First-principles data

crystal & symmetry & case & method & remark & result & experimental value \\
\hline
Mg3Zn4O7 & R3m & ordered R3m structure with 14% unlike-atom pairs & PBE+D3 & - & energy relative to the R3m ordering with 29% unlike pairs 2.424 meV per atom & - \\
Cd3S2Se & P3m1 & - & GGA-PBE & - & crystallographic density Dx 4.884 g/cm³; average nearest-neighbor distance 2.590 Å; a-axis length 4.253 Å; c 20.85 Å; ⟨dNN⟩ (Cd site, 4-fold coordination) 2.606 Å & - \\
W4Se7S & Cm & -3% isotropic strain within the (001) plane & PBE+D3(BJ) & - & effective mass of electrons 0.42 m_0 & - \\
4H-silicon carbide & P63mc & P63mc starting geometry & r²SCAN & doubtful: it includes the strain energy of another functional's geometry & ΔE (vs. R3m phase) -0.49 meV per atom & - \\
LiPS3 & C2/m & -1% axial strain in the [010] direction & GGA-PBE & - & ΔE vs. the undeformed cell 0.208 meV per atom; σ_uniaxial (tensile > 0) -0.189 GPa & - \\
AgInSn2 & P-6m2 & - & GGA-PBEsol & - & E_form 0.05 eV/atom & - \\
GeSi3O8 & Fmm2 & - & revPBE & - & calculated bandgap energy 4.96 eV & - \\
CsInSe & Cmcm & - & GGA-PBEsol & - & calculated bandgap energy 0.00 eV & - \\
SnGeBi4Se8 & C2/m & - & DFT-LDA & doubtful: it includes the strain energy of another functional's geometry & E_form -0.30 eV/atom & - \\
CsRb5Au2Ge8 & Pmm2 & -2.4% isotropic strain within the (001) plane & SevenNet-l3i5+D3(BJ) (machine-learned potential) & - & cell volume per atom 31.4 A^3/atom & - \\
Hf8O13 & R-3 & +1.6% biaxial strain in the (10-10) plane, other dimensions held & GGA-PBE & - & average nearest-neighbor distance 2.108 Å; distance from hafnium to the closest atom in its first coordination shell 2.014 Å; largest Hf–ligand distance in the first coordination shell 2.250 Å & - \\
AgCl & P63mc & - & GGA-PBE & - & directional harmonic mean hole mass ⟨1/mh*⟩⁻¹ 0.903 m_0 & - \\
B2 cobalt aluminide & Pm-3m & -1% axial strain in the [111] direction & EAM (force field) & - & lowest ω_opt(Γ) (< 0 if imaginary) 370.6 cm⁻¹ & - \\
ZnMn2Se4 & Fd-3m & - & GGA-PBE & - & a-axis length 10.69 Å; crystallographic density Dx 5.347 g/cm³; average nearest-neighbor distance 2.510 Å; distance from selenium to the closest atom in its first coordination shell 2.482 Å; largest Se–ligand distance in the first coordination shell 2.578 Å & a = 10.9 Å (spinel) \\
CoNiSi4 & P4/mmm & +1% isotropic strain within the (001) plane & GGA-PBEsol & - & cell volume per atom 12.8 A^3/atom & - \\
GaAlPSb & R3m & +1.5% isotropic strain within the (10-10) plane & GGA-PBEsol & - & a-axis length 4.075 Å; c 20.43 Å; crystallographic density Dx 4.180 g/cm³; average nearest-neighbor distance 2.450 Å; distance from phosphorus to the closest atom in its first coordination shell 2.384 Å; largest P–ligand distance in the first coordination shell 2.476 Å & - \\